Co3FeSc2P2 (Amm2)
functional: PBE
ΔEf: -0.81 eV atom⁻¹

Al5Os4 (I4/mmm)
functional: r²SCAN
ΔEf: -0.23 eV atom⁻¹

Na2GeS3 (Cmc21)
functional: r2SCAN+rVV10
ΔEf: -0.97 eV atom⁻¹

OsTc2C (P-6m2)
functional: r²SCAN
ΔEf: -0.07 eV atom⁻¹

Co6ScLuB4 (P6/mmm), no spin
functional: r²SCAN
ΔEf: -0.44 eV atom⁻¹

Nb9Se (C2/m)
functional: r2SCAN+rVV10
ΔEf: -0.15 eV atom⁻¹

BeLu2B2O7 (P-421m)
functional: HSE06
ΔEf: -3.15 eV atom⁻¹

BaMn2Sn2 (I4/mmm)
functional: r²SCAN
ΔEf: -0.44 eV atom⁻¹

CsMo2O11P2 (P21/c)
functional: r2SCAN+U
ΔEf: -2.29 eV atom⁻¹

Sr2NI (R-3m)
functional: HSE06
ΔEf: -1.14 eV atom⁻¹

Au3Ba2Ra4As3 (P-3m1)
functional: r2SCAN+rVV10
ΔEf: -1.05 eV atom⁻¹

CoFe2Se4 (I-4)
functional: r²SCAN
ΔEf: -0.31 eV atom⁻¹